Simulation summary

crystal, case, functional, remark, result
"initially bare amorphous Al2O3, after replacing 2.7 O per nm² by 2 F each", "removal of one surface atom as AlF3(g), 1.11 nm² cell", rev-vdW-DF2//r²SCAN+rVV10, "not checked against measurements; a rebuilt layer, which a real surface needn't reach; an upper bound; one patch of a glass that a learned potential made; the slab may be too thin", "removal energy (at the easiest site found, with any ligands taken from the surface) 4.65 eV"
clean Mo(110), "reaction PhCOOH → C7H5O2* + H* (by C-H scission; PhCOOH = benzoic acid), surface cell area 1.12 nm², p = 10 Pa", transition-state theory on r²SCAN+rVV10, this method missed its lab check on sticking probabilities; with estimated vibrations, log10 of the prefactor of the reaction from the adsorbed state in s⁻¹ (250 °C) 12.9; log10 of the rate constant of the reaction from the adsorbed state in s⁻¹ (250 °C) 4.1
the transition state of the gas-phase protolysis Ru(C2H5)Cp(CO)2 + HCOOH → Ru(C2H5)(HCOO)(CO)2 + CpH, singlet path, ωB97X-V, -, H-C distance (forming bond) 1.40 Å; H-C Mayer bond order (forming bond) 0.47
Si dangling bond back-bonded to three O atoms near the interface of SiO2 on Si0.75Ge0.25(001) strained to Si, "3.6 Å into the amorphous SiO2 from interface 2, total charge 0, reaction: Si• + HCl → Si-Cl + H", RPBE, "one path at one site in one model; the released atom ends up bonded, not free; an end point may not be fully relaxed; more than one step, with one saddle converged; the path dips below its start; not checked against measurements", forward barrier 0.43 eV
"wurtzite ZnO alloyed with Na and Ga at 25% and 25% of the cation sites, respectively", "zero stress, one Zn24Na12Ga12O48 special quasirandom structure (SQS)", r²SCAN+rVV10, "not checked against measurements; the gap is narrow, which makes responses unsure", electromechanical coupling kt² 11.1 %
"Y,Gd-codoped polar orthorhombic (Pca2_1) Hf0.5Zr0.5O2 with Y on 6.25% and Gd on 6.25% of the cation sites and compensating vacancies on 3.12% of the O sites", "zero stress, one Hf14Zr14Y2Gd2O62 special quasirandom structure (SQS)", HSE06, not checked against measurements, Hill bulk modulus 199 GPa; Hill shear modulus 90 GPa
isolated Ca⁰–Mn⁰ atom pair, "head-on approach along the lowest potential curve found, at the stated c.m. energy", scalar-relativistic r²SCAN, not checked against measurements, distance of closest approach (at 1 eV) 2.006 Å; distance of closest approach (at 3 eV) 1.682 Å; distance of closest approach (at 10 eV) 1.409 Å; distance of closest approach (at 30 eV) 1.168 Å; distance of closest approach (at 100 eV) 0.907 Å; distance of closest approach (at 300 eV) 0.694 Å
amorphous HfOF2 (a-HfOF2), "reaction Hf* + F* + Hhfac(g) → Hf(hfac)* + HF(g) at a top Hf atom (originally bonded to 6 F), surface unit cell of 1.39 nm²", RPBE//r²SCAN+rVV10, not checked against measurements; a state may be metastable; one site of one small amorphous model, reaction energy of the ligand's uptake 0.37 eV